| formula | symmetry | method | compression modulus [GPa] |
|---|---|---|---|
| AgAsO2 | C2, No. 5 | r²SCAN | 48 |
| Ca3Au4 | R-3 | r2SCAN+rVV10 | 62 |
| Zn2NiSeO6 | C2/c, No. 15 | r2SCAN+U | 165 |
| NiPdGe | P4/nmm, No. 129 | r²SCAN | 177 |
| ZrNbO4 | C2/m, No. 12 | r2SCAN+rVV10 | 184 |
| Ca4Co3C5 | P-1, No. 2 | r²SCAN | 82 |
| La5Si2Bi2 | Cmce | r2SCAN+rVV10 | 57 |
| SrH2Cl4 | Fdd2, No. 43 | r²SCAN | 8 |
| G-phase Nb6Co16Ge7 | - | r²SCAN | 208 |
| As2Te2Se | R-3m, No. 166 | r2SCAN+D4 | 33 |
| Ta2Cr3Si | P6_3/mmc, No. 194 | r2SCAN+rVV10 | 261 |
| Ba3Cr2S6 | R-3c, No. 167 | r²SCAN | 58 |